According to GAM, Ga2AgPt3 (P4/mmm) (remark: doubtful: it relaxed to a cell whose proportions differ from the given one's by over 8%) has a density of states within about 0.2 eV of the Fermi energy of 0.372 states/eV per atom.
At the HSEsol level, Pb2Zr3HfAs2 (P3m1) (fixed HfZr3Sb2As2 cell) shows a density of states within about 0.2 eV of the Fermi energy of 0.673 states/eV per atom.
At the hybrid DFT (HSE06) level, Rh8HfCd3 (P3m1) (fixed Mg3HfRh8 cell) shows a computed electronic band gap of 0.00 eV.
At the PET-OMAD-S (machine-learned potential) level, Al2NbHf5C4 (P3m1) shows a ΔE_f of -0.81 eV per atom.
At the RS-DDH level, Rb3TcO4 (I-42m) (-2% uniaxial strain along [100]) shows a computed direct gap E_g,dir of 3.722 eV.
At the DFT (LDA) level, NiPt2Mn3Fe2 (Pmm2) (remark: doubtful) shows a density of states within about 0.2 eV of the Fermi energy of 1.203 states/eV per atom.
At the MACE-MPA-0 (machine-learned potential) level, Pt7Zr (I4/mmm) shows a polycrystalline shear modulus in the Voigt-Reuss-Hill approximation of 76.20 GPa, a Hill Young's modulus E_H of 205.8 GPa, a stiffness matrix element C11 of 305.6 GPa, a stiffness matrix element C12 of 201.2 GPa, a stiffness matrix element C13 of 187.9 GPa and a stiffness matrix element C33 of 301.4 GPa.
According to DFT (r2SCAN), Pt3Se (Cmcm) has a lattice parameter a of 9.019 Å, a lattice constant b of 5.407 Å, a lattice constant c of 5.591 Å, a volumetric mass density of 16.18 g cm⁻³, a mean NN distance of 2.483 Å and a minimum first-shell distance around Se of 2.448 Å.